Computed values

| Formula | Symmetry | Theory | Result |
|---|---|---|---|
| ZrCoGe | P63/mmc | MACE-MPA-0 (machine-learned potential) | shear modulus (Hill average) 56.18 GPa; Young's modulus (Hill average) 148.5 GPa; elastic constant C11 247.6 GPa; elastic constant C12 133.7 GPa; elastic constant C13 100.9 GPa; elastic constant C33 147.4 GPa |
| hexagonal Hf2ZrV3N6 | P-62m, hexagonal | DFT (LDA) | volume 10 Å³/atom |